DFT results

chalcopyrite InGaAs₂, (110) slab, film thickness 6.2 Å by PBEsol → EA 4.6 eV
SrTcO₃, thin film exposing the (110) face, thickness: approx. 10 Å, indexing: ordered cell, substitution: Se for outermost O by HSE06 → EA 3.9 eV
CaBi₂O₄ (C2/m, No. 12), (110) slab, film thickness 13.3 Å by r2SCAN+D3(BJ)-ATM → EA 3.4 eV
Sc₂Se₃ (P2₁/m, No. 11), (010) slab, film thickness 13.3 Å by r2SCAN → EA 4.4 eV
InPS₂Se₂ (C2, No. 5), (100) slab, film thickness 14.7 Å by HSE06 → EA 4.0 eV
InAl₃P₂As₂ (R3m, No. 160), (112̄0) slab, film thickness 8.0 Å by HSE06 → EA 4.0 eV
Zr₂N₂O (I4/mmm, No. 139), (101) slab, film thickness 3.8 Å by HISS → EA 1.6 eV
NiYb (Pnma, No. 62), (010) slab, film thickness 5.8 Å by HSE06 → EA 3.0 eV
Pb3SSeTe (C2/m), (100) surface, 13.0 Å film by MS-B86bl → EA 3.5 eV
MoSeTe (Imm2, No. 44), atomically thin sheet, thickness 1 layer by HSE06 → EA 3.8 eV
Ba2AuP (Fm-3m), (110) surface, 11.0 Å film by MS1 → EA 2.2 eV
K₂YO₆I (Fm3̄m, No. 225), (110) slab, film thickness 8.7 Å by r2SCAN → EA 3.7 eV
InGa₂As₂Sb (I4̄m2, No. 119), (100) slab, film thickness 10.5 Å by PBEsol → EA 4.2 eV
Mg2ZnS2Se (Cmc21), (100) surface, 17.9 Å film by PBEsol → EA 3.3 eV
Bi₂STeI₂, Br dopant on an I site (site 2 of 2) in a sheet, sublattice concentration 1/12 by r2SCAN (remark: doubtful) → EA 4.7 eV
Cd3ZnS3Te (R3m), (11-20) surface, 4.1 Å film by r2SCAN → EA 4.3 eV